AlCl₃ adsorbate on Cl-modified α-cristobalite SiO₂(101) (Cl: 4.9 nm⁻²), non-dissociative adsorption, θ = 0.61 nm⁻² | RPA+rSE@PBEsol//r2SCAN+rVV10 (remark: not checked against measurements; counts from the monomer, though the vapour can be largely dimers) | ΔE_ads (negative means binding) -0.59 eV
CH₃N(CH₃)CH₂C(CH₃)O/NiSi(111) with mixed Ni/Si termination | rev-vdW-DF2 (remark: this method missed its lab check) | binding energy to the surface (negative if bound) -2.74 eV | formation energy ΔE_f with respect to gaseous CH₄, H₂O, NH₃ and H₂ 2.68 eV